First-principles data

* amorphous oxide of In and Ga in the atomic ratio 2:1, Ga atom (bonded to 5 O; 2.90 Å from the defect) at an O vacancy (charge +2; the missing O was bonded to 2 In and 1 Ga; nearest metals Ga at 2.0 Å, In at 2.3 Å, In at 2.6 Å, Ga at 2.9 Å and Ga at 3.7 Å): HSE06 on r²SCAN geometries (remark: such values missed their lab check; a learned potential made the glass) ⁷¹Ga QCC (C_Q) 10.8 MHz
* the gas-phase dissociative electron attachment e⁻ + ZnCl2(OMe2) → ZnCl2⁻ + Me2O: CCSD(T)//ωB97X-D3(BJ) (remark: not checked against measurements) thermochemical reaction threshold ΔE(0 K) -0.20 eV
* Nb diffusion along the Σ13 (431)[-111] symmetric tilt grain boundary in bcc Mo: RPBE (remark: the same calculation in r2SCAN missed its lab check) energy of Nb in the substitutional position above its ground-state configuration there 0.00 eV, excess energy of the Nb_Mo–V_Mo defect complex over the most favorable Nb state there 1.53 eV, relative energy of the Nb interstitial or interstitialcy, referenced to the most stable Nb state there 2.13 eV
* gaseous GaCl(OiPr), name: chloro(isopropoxo)gallium: binary-encounter-Bethe (BEB) theory on G0W0 levels//ωB97X-D3(BJ) (remark: not checked against measurements) total electron-impact ionization cross section at 70 eV 16.7 Å², total electron-impact ionization cross section at 100 eV 16.3 Å², total electron-impact ionization cross section at 200 eV 13.2 Å², total electron-impact ionization cross section at 500 eV 8.05 Å², total electron-impact ionization cross section at 1000 eV 4.99 Å²
* zinc-blende AsGa (F-43m), tungsten interstitial, charge +2, spin 1, about C3v symmetry, nucleus: As with 4 Ga at 2.46 to 2.55 Å and 1 W at 2.85 Å, 2.85 Å from the atom with the most spin, mean of 3 alike: DD-PBE0 on HSE06 geometries (remark: the isotropic part lacks core polarization) ⁷⁵As isotropic hfcc -3.01 MHz, ⁷⁵As anisotropic hyperfine constant b (A∥ = a + 2b) 6.44 MHz
* clean Pd(111) surface, C atom (bonded to 3 H and Si; one of 2 alike) of intact adsorbed SiMe2(NMe2)2, coverage 0.95 per nm²: r²SCAN on r²SCAN+rVV10 geometries ground-state Bader charge of C -0.81 e, Bader charge of C with the core hole (hole charge included) -1.45 e, increase in the adsorbate's Bader electron population with the core hole (an overestimate of the charge transfer) 0.45, difference between the highest and lowest initial-state C 1s shifts of like atoms 0.17 eV
* cubic AsB (F-43m), carbon-arsenic pair (C(As)–As(B)), charge -1, C3v symmetry, local vibrational mode: the 2nd highest of 4, mostly of atoms other than the defect's C, 2-fold degenerate, in a phonon gap: RPBE at r²SCAN's lattice (remark: its lab check passed, but had no case like this; the cell may be too small; may depend on the cell's size and k-points) harmonic frequency ω 579 cm⁻¹
* oxidative addition reaction Mo(C₆H₆)(CO)₂ + Si₂H₆ → Mo(C₆H₆)(SiH₃)₂(CO)₂ in the gas phase: ωB97X-D3(BJ) (remark: the path may end in a higher isomer of the product) Si–Si distance of the broken bond in the product 4.60 angstrom, Mayer index of the scissile Si–Si bond after cleavage, in the product 0.00, length of the new molybdenum–silicon bond in the reaction product 2.52 angstrom, Mayer bond order of the new Mo-Si bond in the product 0.81, Hirshfeld charge at the Mo center of the product 0.20 e
* Zn4 cluster on freestanding monolayer MoS₂ with one in 16 top S atoms missing, unreacted with the surface: DFT-PBEsol (remark: the same calculation in r2SCAN+rVV10 missed its lab check; the flat form isn't level) energy difference between heaped or upright and flat-lying structures (former minus latter) -0.12 eV
* NTa (P-62m), carbon interstitial migration, at rest C takes a site of N and pushes that atom out, at the highest saddle for diffusion in three dimensions, C next to 1 N: DFT-r2SCAN Bader charge on C -0.73 e, C Bader volume 7.9 Å^3
* hydroxylated cubic bixbyite In₂O₃(111) with 3.4 bridging OH groups per nm², reaction O-GaEt2* + H2O → O-GaEt(OH)* + C2H6 (co-reactant's ligand exchange; following O-H* + GaEt3 → O-GaEt2* + C2H6; the grafted Ga is bonded to one O and one OH of the surface), 1.78 nm² cell: HSE06-D3(BJ)//r²SCAN+rVV10 (remark: r2SCAN+rVV10 missed its lab check on barriers; a higher saddle may lie on the way; the barrier may be largely the molecule's release from another site) transition-state energy relative to the adsorbed state 1.36 eV, transition-state energy relative to the separated reactants 0.32 eV, backward barrier from the adsorbed products 1.35 eV
* bilayer of GaSe-type GaInS2 (S-In-Ga-S from the bottom) on HfSe2 in AbC AccA stacking, sites lettered from the bottom, anions in capitals, strained to a common lattice: rev-vdW-DF2 (remark: not checked against measurements) electrostatic potential step Δφ across the slab (vacuum above minus below) 310.8 mV, interlayer shear phonon frequency with the layers treated as rigid 14.4 cm⁻¹, interlayer breathing mode frequency in the rigid-layer approximation 28.7 cm⁻¹
* Si-rich a-SiN:H with 13 at.% H (Si₅₂N₅₆H₁₆ model), reaction Si-N + HBr → Si-Br + H-N of one molecule with one Si-N bond, at one 1.78 Å bond picked for a low transition state, with the attacked Si bonded to 3 N and 1 Si, and the leaving N to 3 Si at angles of 103° and 113° to the bond, with the molecule beside it, before it reacts: r²SCAN+rVV10 (remark: the glass is a bond-switching model) Bader charge on the attacked Si atom 2.71 e, atoms-in-molecules (AIM) net charge of the leaving nitrogen -2.27 e, partial charge (Bader) on the molecule's Br -0.23 e, q_Bader(transferred H) 0.20 e
* Si0.5Ge0.5(100)-(2×1), with one H on each dimer atom, etch step (*Ge)(*Si)(*SiH)GeH + H2O2(g) → (*Si)(*SiH)GeH(OH) + *Ge(OH) (H2O2 breaking the Ge-Ge back bond), at the Ge that starts bonded to H at 1.54, Si at 2.40, Si at 2.46 and Ge at 2.44 Å, whose 2.44 Å bond breaks, 1.22 nm² cell: r²SCAN+rVV10 (remark: one random arrangement of the alloy) Δμ per cell along the outward normal (final minus initial surface, any gaseous product removed) 0.17 e Å
* 4H-CSi, complex formed by vanadium substituting for silicon and arsenic substituting for silicon, on the hexagonal site of Si and the quasi-cubic site of Si, net spin 1 μB at charge +1 and 2 μB at charge 0: DD-r²SCAN (remark: from an extrapolated curve; such barriers missed their lab check, and real ones can be far lower) height of the crossing point above the initial-state minimum in the configuration coordinate diagram, hole capture at q = 0 1.10 eV
* YAl3N4 (Cm), Mn on Al's site, an ordered alloy, on the 2a site with 4 N neighbours at a mean 1.95 Å: DFT-r2SCAN d_min(Mn–N), q = -1 2.02 angstrom, magnitude of the Mn displacement from its lattice site for defect charge -1 0.04 angstrom